clean Si(001)-(2×1) under +1.5% biaxial strain, reaction SiH2Cl2(g) → SiHCl2* + H* (dissociative adsorption) at the two atoms of one dimer (bare Si and bare Si), 2.44 nm² slab cell / transition-state theory on rev-vdW-DF2//r²SCAN+rVV10 (remark: r2SCAN+rVV10 missed its lab check on barriers) / log10 of the surface reaction rate constant in s⁻¹, starting from the adsorbed state, at 800 °C: 11.4 / log10 of the surface reaction rate constant in s⁻¹, starting from the adsorbed state, at 1000 °C: 11.5